1. sapphire (aluminum oxide), substitutional Si on the Al site, charge 0, spin 1/2, about C3 symmetry, nucleus: Al with 6 O at 1.85 to 1.97 Å, 3.14 Å from the atom with the most spin, mean of 3 alike: DD-PBE0 on HSE06 geometries (remark: this charge is never the stable one) ²⁷Al C_Q 1.91 MHz, N↑ − N↓ in the atom's Voronoi cell 0.002 electrons